DFT results

## monoclinic Fe<sub>3</sub>Ni<sub>8</sub>(001) slab in C2/m, 8.6 Å film
HSE12s results
N(E) within ~0.2 eV of E<sub>F</sub>: 0.164 states/eV per atom

## trigonal SrLaPt<sub>2</sub>As<sub>2</sub>(11-20) slab in P-3m1, 4.3 Å film
r²SCAN results
N(E) within ~0.2 eV of E<sub>F</sub>: 0.324 states/eV per atom

## CoPt2Cu2 in R-3m, (10-11) surface, 6.9 Å film
PBEsol results
N(E) within ~0.2 eV of E<sub>F</sub>: 0.882 states/eV per atom
spin polarization around the Fermi energy: -44.02 %
largest on-site spin moment: 1.996 μ_B

## Ba2AuSi in R3m, (11-20) surface, 8.9 Å film
r²SCAN results
N(E) within ~0.2 eV of E<sub>F</sub>: 0.593 states/eV per atom

## tetragonal CaSc<sub>2</sub>Pd<sub>2</sub>(100) slab in P4/mbm, 3.9 Å film
optPBE-vdW results
N(E) within ~0.2 eV of E<sub>F</sub>: 1.164 states/eV per atom

## monoclinic YNiZn<sub>3</sub> in P2<sub>1</sub>/m
HISS results
N(E) within ~0.2 eV of E<sub>F</sub>: 0.474 states/eV per atom

## trigonal Fe<sub>9</sub>PtPd<sub>2</sub>(0001) slab in P-3m1, 12.7 Å film
r²SCAN results
N(E) within ~0.2 eV of E<sub>F</sub>: 1.025 states/eV per atom
spin polarization around the Fermi energy: -71.80 %
largest on-site spin moment: 3.060 μ_B

## Y5Ir4Ni in P4/mmm
PBEsol results
N(E) within ~0.2 eV of E<sub>F</sub>: 0.540 states/eV per atom

## indium monoselenide, (001)-cut slab, about 9 Å thick, with Ga for the outermost In
r²SCAN results
N(E) within ~0.2 eV of E<sub>F</sub>: 0.385 states/eV per atom

## D023 MgAg<sub>3</sub>(100) slab, 8.1 Å film
PBEsol results
N(E) within ~0.2 eV of E<sub>F</sub>: 0.291 states/eV per atom

## cubic TiNbMnRu in F-43m
LDA results
N(E) within ~0.2 eV of E<sub>F</sub>: 0.339 states/eV per atom
average v<sub>F</sub>: 3.901 10⁵ m/s

## rhombohedral Ti<sub>2</sub>Ir<sub>3</sub>Sn<sub>2</sub>(11-20) slab in R3m, 8.8 Å film
r²SCAN results
N(E) within ~0.2 eV of E<sub>F</sub>: 0.461 states/eV per atom